Calculated properties

tetragonal YCu2Si2 in I4/mmm, #139 (relaxed using the r2SCAN functional) was studied in r²SCAN + spin-orbit coupling + Boltzmann transport with a constant relaxation time (remark: the same calculation in r2SCAN missed its lab check on Hall coefficients for a constant mean free path), where its ordinary low-field Hall coefficient R_H for B ∥ a at 295 K (negative for electrons) equals 1.84 ×10⁻¹⁰ m³/C, its ordinary weak-field Hall coefficient at 295 K with the field along the c axis (negative for electron-like carriers) equals 0.898 ×10⁻¹⁰ m³/C and its direction-averaged initial slope dρ_H/dB of the ordinary Hall resistivity at 295 K (negative if electron-like) equals 1.52 ×10⁻¹⁰ m³/C.